Simulation summary

crystal & symmetry & system & theory & remark & result & experiment \\
\hline
AlGaSb2 & P-4m2 & - & PET-OMat-S (machine-learned potential) & - & Voigt–Reuss–Hill shear modulus 29.60 GPa; VRH-averaged elastic modulus E 73.70 GPa; energy relative to the composition-weighted average of GaSb and AlSb in their F-43m forms 1.881 meV per atom; Poisson's ratio ν$_H$ in the Hill approximation 0.245; polycrystalline longitudinal sound velocity 4.324 km/s; aggregate shear-wave velocity V$_S$ 2.514 km/s & - \\
beta-Ga2Se3 & Cc & (010) surface, 17.5 Å film & optB86b-vdW & - & IP 5.5 eV & - \\
PbSi5 & P3m1 & (11-20) surface, 4.0 Å film & LDA & doubtful: it includes the strain energy of another functional's geometry & surface energy σ 1.0 J m-2 & - \\
Sr$_4$HfTiNb$_2$O$_{12}$ & I4/mmm, No. 139 & - & GGA-PBEsol & - & average DOS within approximately ±0.4 eV of the Fermi level 0.204 states/eV per atom & - \\
(100) tantalum tetratelluride surface & P4/mcc, No. 124 & 6.6 Å film & GGA-PBE & - & work function Φ 4.8 eV & - \\
La$_2$TeI$_2$ & R-3m, No. 166 & 2D slab, 1 layer & PBE+D3(BJ) & - & cleavage energy 0.3 J m-2 & - \\
(11-20) TiMoN surface & P3m1, No. 156 & 4.5 Å film & GGA-PBEsol & - & work function Φ 3.4 eV & - \\
In$_2$PO$_5$ & P-1, No. 2 & - & HSE06@PBE & - & calculated bandgap 3.2 eV & - \\
GeAs2-type silicon diphosphide & - & 2D slab, 2 layers & LDA & - & reciprocal of the direction-averaged inverse hole effective mass 1.133 mₑ & - \\
ordered Sc$_{0.5}$Al$_{0.5}$N & R-3m, No. 166 & - & GGA-PBEsol & - & calculated bandgap 0.7 eV & - \\
tetrataenite (NiFe) & - & - & r²SCAN & - & average DOS within approximately ±0.4 eV of the Fermi level 0.556 states/eV per atom; electron spin polarization in an energy window around E$_F$ -55.11 %; maximum site-projected spin moment 2.894 μB & Fe0.5Ni0.5 (alloy, Fm-3m): ordered moment 2.6 μB (for Fe, neutron diffraction and magnetometry) \\
Ga$_5$ScN$_6$ & R3, No. 146 & neutral N interstitial, 24-atom cell & GGA-PBEsol & - & net magnetic moment of the simulation cell (spin only) 1 μB; maximum site-projected spin moment 0.271 μB & - \\